First-principles data

Task: estimate the HSE06+D3(BJ) result for C4H5BrN2O (space group P-1).
Answer: computed electronic band gap 5.20 eV